Calculated properties

HISS gives missing O atom near the interface of amorphous HfO2 with amorphous In3GaZn2O8 (1.6 Å into the amorphous In3GaZn2O8 from interface 2, at a site bonded to 1 Hf + 2 In + 1 Zn) (remark: one site in one model; shallow levels aren't counted; includes a wider rearrangement of the stack; a lower structure may be missing) a stable charge q between the valence and conduction band edges of a-In3GaZn2O8 of 2 e.